crystal, space group, system, method, result, expt.
tetragonal ScMg₄Ni₂, "I4/mmm, #139", non-spin-polarized, r²SCAN, ρ_calc 3.56 g/cm³; crystal binding energy relative to isolated atoms 2.79 eV/atom; total DOS at the Fermi energy 0.741 per eV per atom, -
rhombohedral Cu₃ScSe₃, "R3̄, #148", (101̄1) face, r²SCAN, specific surface energy 0.42 J m⁻², -
tetragonal FeCoPd₆, "P4/mmm, #123", (100) face, r²SCAN, specific surface energy 1.75 J m⁻², -
monoclinic GeSi₂Se₆, "C2/c, #15", -, r²SCAN, shear elastic modulus 16 GPa; tensile modulus 39 GPa, -
K2Ti2O5, C2/m, -, r²SCAN, mean atomic volume 15.6 A^3/atom, -
tetragonal In₂AsP, "P4̄m2, #115", -, r²SCAN, B0 63 GPa, -
orthorhombic ScHf₂N, "Cmmm, #65", -, r²SCAN, mean atomic volume 17.7 A^3/atom, -
YAG (yttrium aluminum garnet), -, -, r²SCAN, calculated band gap Eg 5.10 eV, "optical gap 6.4 eV (garnet, single crystal)"
rhombohedral Ge₃Te₂I₂, "R3̄m, #166", -, r2SCAN+rVV10, mean atomic volume 30.2 A^3/atom, -
cubic LiBe₄Al, "F4̄3m, #216", -, the RPA on formation and cohesion (on r2SCAN's orbitals), cohesive energy E_coh from ACFDT-RPA 2.96 eV/atom; E_f (RPA) -0.052 eV/atom, -
trigonal MgZn₂P₂, "P3̄m1, #164", -, r²SCAN, calculated band gap Eg 0.93 eV, -
orthorhombic YIrGe₂, "Immm, #71", -, r²SCAN, B0 134 GPa, -
tetragonal PrMn₂Si₂C, "P4/mmm, #123", -, r²SCAN, mean atomic volume 14.7 A^3/atom, -
tetragonal AgCuCdSiTe₄, "I4̄, #82", -, r2SCAN+rVV10, shear elastic modulus 19 GPa; tensile modulus 50 GPa, -
half-Heusler ScPdSb, "F4̄3m, #216", -, r²SCAN, ΔHf -1.14 eV/atom, -
trigonal Th₂AsON, "P3m1, #156", -, HSE06, calculated Eg^dir 1.72 eV, -
orthorhombic LiMgSbO₄, "Imma, #74", -, r2SCAN+rVV10, net magnetic moment μ 0.00 μB per atom, -
monoclinic sodium cyanate (NaOCN), "Cm, #8", -, r²SCAN, shear elastic modulus 9.1 GPa; tensile modulus 25 GPa, -
orthorhombic ZnAlSbTe, "Pmm2, #25", -, GW (G0W0@HSE06), calculated band gap Eg 1.72 eV, -
orthorhombic RbKS, "Pnma, #62", (100) face, r²SCAN, specific surface energy 0.27 J m⁻², -
tetragonal TaFePd₆, "P4/mmm, #123", (201) face, r²SCAN, specific surface energy 1.79 J m⁻², -
triclinic Bi₁₇W₃O₃₄, "P1, #1", -, r2SCAN+U+rVV10, calculated Eg^dir 1.73 eV, -
monoclinic trivanadium tetrasulfide (V₃S₄), "C2/m, #12", -, r2SCAN+U, largest atomic magnetic moment 1.92 μB; saturation magnetic polarisation Js 0.00 T; spin polarization ratio at the Fermi energy (absolute value) 0.00 %; magnetic energy difference ΔE = E_other − EFM (lowest-energy other order) -58 meV per magnetic atom, -
orthorhombic Hf₂Co₇, "Fmmm, #69", (101) face, r²SCAN, WF 4.18 eV, -
orthorhombic copper tetraborate (CuB₄O₇), "Cmcm, #63", -, HSE06, calculated Eg^dir 4.39 eV; ρ_calc 4.08 g/cm³; formation energy ΔEcp relative to the most competing phases 34 meV atom⁻¹, -
rhombohedral Nd₆UO₁₂, "R3̄, #148", -, r²SCAN, shear elastic modulus 58 GPa; tensile modulus 151 GPa, -
BaPdIn3, Cmcm, -, r²SCAN, ΔHf -0.63 eV/atom, -
AgGaTeS, I212121, -, r2SCAN+rVV10, mean atomic volume 25.2 A^3/atom, -
La3PN5, P3m1, -, r2SCAN+rVV10, shear elastic modulus 36 GPa; tensile modulus 97 GPa, -
orthorhombic ZnTi₆N₄, "Cmcm, #63", -, r²SCAN, B0 215 GPa, -
reidite (zirconium orthosilicate), -, -, SCAN, ρ_calc 5.16 g/cm³, density 5.19 g/cm³ (scheelite type)
tetragonal Gd₂CoAl₄Sn₂, "I4/mmm, #139", -, r²SCAN, ΔHf -0.55 eV/atom, -